{"formula": "bare Mo(110)", "case": "surface Mo atom (bonded to 10 Mo, and to Cl of the adsorbate; level with the adsorbate-free surface's top heavy atom) beside intact adsorbed HfCl4, coverage 0.89 per nm²", "xc": "r2SCAN+rVV10", "Mo-Mo bond length (min) [Å]": 2.67, "maximum Mo–Mo bond length [Å]": 3.17, "r(Mo_surf–Cl_ads) [Å]": 2.72}